Compound & Theory & Remark & Dissociation energy at 0 K [eV] \\
\hline
gas-phase release of a singly charged fluorine cation from SnFCl$_{3}$⁺ to form SnCl$_{3}$ & ωB97M-V//ωB97X-D3(BJ) & not checked against measurements & 10.45 \\
gas-phase dissociation AsH2Et⁺ → AsHEt⁺ + H & ωB97M-V//ωB97X-D3(BJ) & not checked against measurements & 2.16 \\
gas-phase dissociation AsH2(OMe)⁻ → AsH(OMe) + H⁻ & ωB97M-V//ωB97X-D3(BJ) & not checked against measurements; the ion is at best metastable & 1.78 \\
gas-phase dissociation MoCp2(OMe)2⁺ → MoCp2(OMe)⁺ + OCH3 & ωB97M-V//ωB97X-D3(BJ) & not checked against measurements & 1.79 \\
gas-phase dissociation Si(allyl)Cl3⁻ → Si(allyl)Cl2⁻ (rearranged) + Cl & ωB97M-V//ωB97X-D3(BJ) & not checked against measurements & 2.73 \\
the gas-phase dissociation Ir(EtCp)2⁺ → Ir(EtCp) + EtCp⁺ & ωB97M-V//ωB97X-D3(BJ) & not checked against measurements; a ground state's spin is unsure & 8.78 \\
the gas-phase dissociation OsCl⁻ → Os + Cl⁻ & ωB97M-V//ωB97X-D3(BJ) & not checked against measurements; includes a large, rough spin-orbit shift & 1.67 \\
gas-phase dissociation MoCl3(PMe3)⁻ → MoCl2(PMe3) + Cl⁻ & ωB97M-V//ωB97X-D3(BJ) & not checked against measurements & 2.26 \\